{"compound": "GaAlBAs3", "space_group": "P3m1", "system": "+3% biaxial strain in the (0001) plane", "method": "r2SCAN", "strain perpendicular to the (0001) plane [%]": -1.151}
{"compound": "trigonal K2CuIrH6 (potassium copper iridium hydride)", "space_group": "P-3m1", "system": "(0001) plane strained biaxially by -0.5%", "method": "HSE06", "strain perpendicular to the (0001) plane [%]": -0.006}
{"compound": "rhombohedral GeSi3", "space_group": "R3m", "system": "(0001) plane strained biaxially by -0.8%", "method": "r2SCAN", "strain perpendicular to the (0001) plane [%]": 0.305}
{"compound": "α-LiIO3", "system": "(0001) plane strained biaxially by +1.6%", "method": "r2SCAN", "strain perpendicular to the (0001) plane [%]": -0.399}
{"compound": "rhombohedral In2Al5As4P3", "space_group": "R3m", "system": "(0001) plane strained biaxially by +0.5%", "method": "r2SCAN", "strain perpendicular to the (0001) plane [%]": -0.255}
{"compound": "rhombohedral HfSeH2", "space_group": "R-3m", "system": "(0001) plane strained biaxially by -3%", "method": "HSE06+D3", "strain perpendicular to the (0001) plane [%]": 1.161}
{"compound": "trigonal Ga2Al2N3As", "space_group": "P3m1", "system": "(0001) plane strained biaxially by +2%", "method": "r2SCAN", "strain perpendicular to the (0001) plane [%]": -1.415}
{"compound": "Hg3Zn5S5Se3", "space_group": "P3m1", "system": "-2.4% biaxial strain in the (0001) plane", "method": "r2SCAN", "strain perpendicular to the (0001) plane [%]": 1.730}